{"formula": "Zr₃Au₂Zn₄", "sg": "C2/m", "case": "(001)-oriented surface, d_slab = 21.0 Å", "xc": "optB88-vdW", "remark": "doubtful: it includes the strain energy of another functional's geometry", "surface energy σ [J m-2]": 1.66}
{"formula": "NaRaIrH₆", "sg": "F-43m", "case": "neutral Ir antisite on the Na site, supercell of 36 atoms", "xc": "HSE06", "theoretical gap between the highest occupied and lowest unoccupied levels [eV]": 2.077, "net spin magnetization integrated over the cell [Bohr magnetons]": 2, "largest on-site spin moment [Bohr magnetons]": 1.782}
{"formula": "ScRh₂Pt", "sg": "P4/mmm", "case": "Ti substitutional on Sc, substitution level 1/8", "xc": "r2SCAN+SOC", "remark": "doubtful: it includes the strain energy of another functional's geometry", "substitution energy E_sub [eV]": 0.11}
{"formula": "AgSO4", "sg": "I-4", "case": "(100) surface, 5.9 Å film", "xc": "MS-PBEl", "remark": "doubtful: it includes the strain energy of another functional's geometry", "surface energy σ [J m-2]": 0.09}